{"formula": "orthorhombic InAl₇Cu₂Ag₂", "sg": "Fmm2", "xc": "HSE", "average volume per atom [Å^3/atom]": 18}
{"formula": "trigonal CaRbSbCl₆", "sg": "P312", "xc": "LDA", "remark": "doubtful: it relaxed to a cell whose proportions differ from the given one's by over 8%", "average volume per atom [Å^3/atom]": 30}